Simulation summary

| Formula | System | Method | Remark | Zr 3d5/2 core-level shift with respect to the substrate line [eV] |
|---|---|---|---|---|
| clean monoclinic ZrO₂(1̄11) slab | surface Zr atom (bonded to 6 O, and to Cl of the adsorbate; 1.4 Å below the adsorbate-free surface's top heavy atom) beside intact adsorbed SiMe3Cl, coverage = 0.75/nm2 | HSE06 ΔSCF on r2SCAN+rVV10 geometries | its lab check passed, but had no case like this; at best metastable, as a reacted form is lower; less sure for a transition metal in a compound | 0.13 |